F on O's site in amorphous InGaZnO4, charge -1, as a fluoride ion, with two electrons trapped near it, with F bonded to Ga at 1.88 Å, In at 2.17 Å, In at 2.63 Å | r2SCAN meta-GGA (remark: a learned potential made the glass; in a larger cell the conduction band may take its electrons) | maximum harmonic wavenumber ν̃_max of the defect atoms, host held fixed 472 cm^-1 | Bader effective charge of that F -0.80 e
fluorine incorporated in place of oxygen in an amorphous In-Zn-O network (In-to-Zn ratio of 1 to 5), charge +1, as a fluoride ion, with F bonded to Zn at 2.09 Å, Zn at 2.13 Å, In at 2.26 Å | r2SCAN meta-GGA (remark: a learned potential made the glass) | maximum harmonic wavenumber ν̃_max of the defect atoms, host held fixed 287 cm^-1 | Bader effective charge of that F -0.80 e
N on O's site in amorphous In-Ga-Zn oxide (In:Ga:Zn = 2:1:3), charge -1, as a nitride ion, with N bonded to Zn at 1.92 Å, In at 2.10 Å, In at 2.17 Å, In at 2.34 Å | r2SCAN meta-GGA (remark: a learned potential made the glass) | maximum harmonic wavenumber ν̃_max of the defect atoms, host held fixed 618 cm^-1 | Bader effective charge of that N -1.49 e
F_i in a-In-Zn-O (In:Zn = 1:3), fluoride-type F with bonds of 2.15 Å to In and of 2.16 and 2.24 Å to Zn, defect in the -1 state | r2SCAN meta-GGA (remark: a learned potential made the glass) | maximum harmonic wavenumber ν̃_max of the defect atoms, host held fixed 378 cm^-1 | Bader effective charge of that F -0.80 e
fluorine incorporated in place of oxygen in an amorphous In-Zn-O network (In-to-Zn ratio of 2 to 1), charge state +1, fluoride ion, F–In bond lengths 2.08 and 2.25 Å | r2SCAN meta-GGA (remark: a learned potential made the glass) | maximum harmonic wavenumber ν̃_max of the defect atoms, host held fixed 444 cm^-1 | Bader effective charge of that F -0.80 e
nitrogen incorporated in place of oxygen in an amorphous In-Ga-O network (In-to-Ga ratio of 1 to 5), charge -1, as a nitride ion, with N bonded to Ga at 1.92 Å, Ga at 1.98 Å, Ga at 1.99 Å, In at 2.16 Å | r2SCAN meta-GGA (remark: a learned potential made the glass) | maximum harmonic wavenumber ν̃_max of the defect atoms, host held fixed 684 cm^-1 | Bader effective charge of that N -1.60 e
chlorine-on-oxygen substitutional defect in amorphous indium-gallium-zinc oxide (In:Ga:Zn molar ratio of 2:1:2), charge -1, as a chloride ion, with two electrons trapped near it, with Cl bonded to Ga at 2.37 Å, In at 2.50 Å, In at 2.54 Å, In at 2.81 Å | r2SCAN meta-GGA (remark: a learned potential made the glass; in a larger cell the conduction band may take its electrons) | maximum harmonic wavenumber ν̃_max of the defect atoms, host held fixed 307 cm^-1 | Bader effective charge of that Cl -0.64 e
fluorine-on-oxygen substitutional defect in amorphous indium-gallium-zinc oxide (In:Ga:Zn molar ratio of 2:1:1), charge +1, as a fluoride ion, with F bonded to Ga at 1.99 Å, Ga at 2.05 Å, In at 2.22 Å | r2SCAN meta-GGA (remark: a learned potential made the glass) | maximum harmonic wavenumber ν̃_max of the defect atoms, host held fixed 386 cm^-1 | Bader effective charge of that F -0.80 e
F_i in a-In-Zn-O (In:Zn = 1:2), q = -1, μ3-fluoride, Zn–F = 1.98, 2.10, 2.24 Å | r2SCAN meta-GGA (remark: a learned potential made the glass) | maximum harmonic wavenumber ν̃_max of the defect atoms, host held fixed 380 cm^-1 | Bader effective charge of that F -0.81 e
F on O's site in amorphous In-Ga oxide (In:Ga = 1:2), charge -1, as a fluoride ion, with two electrons trapped near it, with F bonded to Ga at 2.02 Å, In at 2.19 Å, In at 2.35 Å | r2SCAN meta-GGA (remark: a learned potential made the glass; the ion has left its site, so it's more like an interstitial near a neutral vacancy) | maximum harmonic wavenumber ν̃_max of the defect atoms, host held fixed 431 cm^-1 | Bader effective charge of that F -0.80 e
F on O's site in amorphous In-Ga-Zn oxide (In:Ga:Zn = 1:2:1), charge -1, as a fluoride ion, with two electrons trapped near it, with F bonded to Ga at 1.86 Å, Zn at 2.02 Å | r2SCAN meta-GGA (remark: a learned potential made the glass; in a larger cell the conduction band may take its electrons) | maximum harmonic wavenumber ν̃_max of the defect atoms, host held fixed 466 cm^-1 | Bader effective charge of that F -0.79 e
Cl on O's site in amorphous In2O3, charge -1, as a chloride ion, with two electrons trapped near it, with Cl bonded to In at 2.55 Å, In at 2.61 Å, In at 2.71 Å | r2SCAN meta-GGA (remark: a learned potential made the glass; in a larger cell the conduction band may take its electrons) | maximum harmonic wavenumber ν̃_max of the defect atoms, host held fixed 279 cm^-1 | Bader effective charge of that Cl -0.67 e
nitrogen-on-oxygen substitutional defect in amorphous indium-gallium-zinc oxide (In:Ga:Zn molar ratio of 1:4:1), charge -1, as a nitride ion, with N bonded to Ga at 1.87 Å, Ga at 2.00 Å, Ga at 2.01 Å, Ga at 2.04 Å | r2SCAN meta-GGA (remark: a learned potential made the glass) | maximum harmonic wavenumber ν̃_max of the defect atoms, host held fixed 721 cm^-1 | Bader effective charge of that N -1.66 e
interstitial chlorine in amorphous indium gallium zinc oxide (In:Ga:Zn = 3:1:1), charge -1, as a chloride ion, with Cl bonded to In at 2.62 Å, In at 2.80 Å | r2SCAN meta-GGA (remark: a learned potential made the glass) | maximum harmonic wavenumber ν̃_max of the defect atoms, host held fixed 233 cm^-1 | Bader effective charge of that Cl -0.69 e
nitrogen-on-oxygen substitutional defect in amorphous indium-gallium-zinc oxide (In:Ga:Zn molar ratio of 1:3:2), charge -1, as a nitride ion, with N bonded to Ga at 1.88 Å, Ga at 1.92 Å, Ga at 2.04 Å, In at 2.21 Å | r2SCAN meta-GGA (remark: a learned potential made the glass) | maximum harmonic wavenumber ν̃_max of the defect atoms, host held fixed 752 cm^-1 | Bader effective charge of that N -1.63 e
fluorine incorporated in place of oxygen in an amorphous In-Zn-O network (In-to-Zn ratio of 5 to 1), q = +1, μ3-fluoride, In–F = 2.17, 2.18, 2.32 Å | r2SCAN meta-GGA (remark: a learned potential made the glass) | maximum harmonic wavenumber ν̃_max of the defect atoms, host held fixed 400 cm^-1 | Bader effective charge of that F -0.80 e